Calculated properties

With r2SCAN, we obtain for the (N_O–Si_Y) defect complex in cubic yttrium oxide (Ia-3, #206) (charge -2, on the Y site with 6 O at 2.25 to 2.33 Å) (remark: such values missed their lab check) a defect-induced change in the 1s binding energy of one oxygen atom 4.0 Å from the center of the defect (initial-state model, relative to the perfect crystal) of -0.46 eV, a defect-induced change in the 1s binding energy of one oxygen atom 4.1 Å from the center of the defect (initial-state model, relative to the perfect crystal) of -0.45 eV and a defect-induced change in the 1s binding energy of one oxygen atom 4.2 Å from the center of the defect (initial-state model, relative to the perfect crystal) of -0.48 eV.

With LAK on r²SCAN geometries, we obtain for an O atom (bonded to 1 In, 1 Ga and 2 Zn; 3.90 Å from the defect) at interstitial H (charge -1; as a hydroxyl; nearest metals Ga at 2.2 Å, Zn at 2.3 Å, In at 2.4 Å, In at 3.0 Å and In at 3.0 Å) in amorphous indium gallium zinc oxide with an atomic ratio of In:Ga:Zn = 2:1:1 (remark: such values missed their lab check; a learned potential made the glass; it may ionize in a larger cell; metals trap two of the electrons, and in HSE06 such forms are almost never as stable as charge +1) a ¹⁷O C_Q of 3.23 MHz.

With r2SCAN, we obtain for the (Mg_Hf–Sc_Hf) defect complex in m-hafnium oxide (charge -1, atom: Sc with 6 O at 2.07 to 2.25 Å, part of the defect) a ground-state partial charge on scandium from Bader analysis of 2.09 e.

With transition-state theory on r²SCAN+rVV10, we obtain for the reaction Zn-O + CH3OH → Zn-OCH3 + H-O of one molecule with one Zn-O bond in a-Zn2SiO4 (at one 1.97 Å bond picked as typical, with the attacked Zn bonded to 4 O, and the leaving O to 1 Si and 2 Zn at angles of 117° and 130° to the bond) (remark: not checked against measurements; a learned potential made the glass; other bonds change too; may be several orders of magnitude too high; the search is unsure in glasses with a metal; rough, as the saddle's unstable mode wasn't resolved; leaves out any barrier to the bond's final parting; no tunnelling or back reaction) an intrinsic rate constant at 25 °C with the molecule in place at the bond (log10 of the value in s⁻¹) of -13.5.

Calculations on Rh/W(100) (single adatom) with r²SCAN+rVV10 (remark: the slab's magnetism may be an artefact) yield a nearest W neighbor distance in the transition-state geometry of the most favorable hop of 2.39 angstrom, a height above the topmost atom of the clean surface at the saddle point of the lowest-barrier hop of 1.90 angstrom, a Bader charge at the saddle point of the lowest-barrier hop of -0.63 e and a magnitude of the Hirshfeld atomic spin population N↑ − N↓ of the adatom at the easiest hop's saddle point of 0.00 Bohr magnetons.

With PBEsol on HSE06 geometries, we obtain for Co_Si in 3C-silicon carbide (F-43m, #216) (3C polytype, charge -1, spin 2, about D2d symmetry, nucleus: Si with 4 C at 1.88 to 1.89 Å, 6.16 Å from the atom with the most spin, mean of 4 alike) (remark: not a gapped ground state in this method; the isotropic part lacks core polarization) a Si-29 contact hyperfine constant of -0.44 MHz and a ²⁹Si anisotropic HFCC A_aniso (A∥ = A_iso + 2A_aniso) of -0.21 MHz.

With r²SCAN+rVV10 on rev-vdW-DF2 geometries, we obtain for an ordered monolayer of the thiol C12H26S (R-SH → RS* + ½ H2, R = dodecyl) on bare Pd(111) surface (remark: this kind of calculation missed its lab check; r2SCAN+rVV10's magnetism here may be an artefact) an optimal packing density among 3.81, 4.36 and 5.09 (lowest energy per molecule) of 3.81 molecules/nm².

Calculations on the transition state in the aqueous cleavage of the Ge-H bond of GeH(SiH3)2-H (a cluster model of SiGe) by NH2O⁻ (3 further explicit waters, etchant at 1 mol/L, direct path with no adduct; at this point: Ge-O forms, Ge-H breaks and 2 H transfers) with ωB97M-V/SMD//B3LYP-D4 yield a Ge-H Wiberg bond order (bond to the leaving group) of 0.15, a net atomic charge of the germanium centre from intrinsic atomic orbitals of 0.40 e, an IAO atomic charge on the departing H atom of -0.29 e and a Wiberg index of the developing Ge···O bond of 0.56.

Calculations on CH2N adsorbed on the Si/Ti termination of Ti5Si3(0001) with r²SCAN+rVV10//rev-vdW-DF2 (remark: the same calculation in rev-vdW-DF2 missed its lab check; run without spin, with rev-vdW-DF2's change with spin added; the program warned about an electronic state) yield a formation energy relative to CH4(g), NH3(g) and H2(g) of -0.53 eV.

Calculations on dissolved Y in Mo (Im-3m) with PBEsol on r²SCAN geometries (remark: the same calculation in r2SCAN missed its lab check on differences between solutes) yield an equilibrium vacancy-mechanism diffusion activation energy Q, measured from its lowest-energy site of 4.01 eV.

With r²SCAN+rVV10, we obtain for the reaction Si-O + HBr → Si-Br + H-O of one molecule with one Si-O bond in a-Si4O5N2 (at one 1.62 Å bond picked for a low transition state, with the attacked Si bonded to 2 O and 2 N, and the leaving O to 2 Si at an angle of 132° to the bond, before the molecule comes) (remark: a learned potential made the glass) a QTAIM charge of the attacked Si center of 3.18 e and a Bader charge of the leaving oxygen of -1.63 e.

With LAK on r²SCAN geometries, we obtain for an O atom (bonded to 1 In and 3 Zn; 2.66 Å from the defect) at interstitial H (charge +1; as a hydroxyl; nearest metals Ga at 2.4 Å, Zn at 2.5 Å, In at 2.6 Å, In at 3.1 Å and Zn at 3.1 Å) in a-InGaZnO4 model prepared by cooling at 3 K/ps (remark: such values missed their lab check; a learned potential made the glass) a ¹⁷O C_Q of 3.00 MHz.